First-principles data

Crystal  Symmetry  System  Functional  Remark  Result
δ-TiH2  Fm-3m  -1% uniaxial strain along [110]  LDA  doubtful: the cells may differ in a second way, such as a distortion that only some of them made, so their differences needn't come from the stated change; without LO-TO splitting  maximum zone-center phonon frequency (no LO-TO splitting) 1372 1/cm
S$_7$SeTi$_2$Zr$_2$  P3m1  constrained to the Hf$_2$Zr$_2$S$_7$Se lattice  LDA  doubtful: the gap is so narrow that the bands may be crossed or inverted  calculated min. direct gap 0.085 eV
Ti6Ga2C  Fm-3m  -  BLYP  doubtful: the smearing may have much effect on the result  spin polarization around the Fermi energy -7.12 %; largest local spin magnetic moment μ$_{spin}$ 0.129 μ_B
C2H4N2Se2  P21/c  at 1 GPa  r²SCAN+D3(BJ)  -  mean atomic volume 12.5 A^3/atom